DFT results

Calculations on ZrSnO4 [Cmmm] with evGW0@r²SCAN yield a calculated band gap of 4.2 eV.

With r²SCAN+SOC, we obtain for tetragonal Ag4Au2TaNbS8 [#115] (-2% biaxial strain in the (001) plane) a volume of 26 Å³ per atom.